Formula, System, Functional, Remark, Shortest Ge-Se bond distance (Ge coordination number 5) [angstrom], d_max(Ge–Se) for 5-coordinated Ge [angstrom]
"2D GeSe (monolayer, SnS prototype)", "zigzag strain: +2%, armchair axis: fixed, ions relaxed, initial structure: polar", r²SCAN+rVV10, not checked against measurements, 2.52, 3.48